Calculated properties

Formula & Space group & Theory & Energy separation ΔE to the next valence band [eV] \\
\hline
Tl2TiTe3O12 & C2 & r²SCAN & 0.00 \\
RaBe(PO4)F & Cc & r²SCAN & 0.00 \\